We ran optB88-vdW on Al3GaP2As2 (space group Cmm2, orthorhombic) (remark: doubtful: it includes the strain energy of another functional's geometry) and found that its ΔE_f is -0.60 eV per atom.
When BiIn2Se (space group Fd-3m, cubic) is calculated with HSE06 (remark: doubtful: it includes the strain energy of another functional's geometry), the ΔE_f is -0.17 eV per atom.
When PtNiBa2S6 (space group P3m1, trigonal) is calculated with HSE06 (remark: doubtful: it includes the strain energy of another functional's geometry), the ΔE_f is -1.05 eV per atom.
When AgSbO2 (space group R-3m) is calculated with r2SCAN+D3(BJ), the ΔE_f is -0.34 eV per atom.
We ran SevenNet-l3i5 (machine-learned potential) on Ni3Co4Ru (space group C2/m, monoclinic) and found that its ΔE_f is 0.04 eV per atom.
We ran r2SCAN on NbAgCu4 (space group F-43m) and found that its ΔE_f is 0.10 eV per atom.
When Al4NiCoRh2 (space group P4/mmm, tetragonal) is calculated with PBEsol, the ΔE_f is -0.85 eV per atom.
We ran PET-OMat-S (machine-learned potential) on Pb3NiBa (space group I4mm, tetragonal) and found that its ΔE_f is -0.28 eV per atom.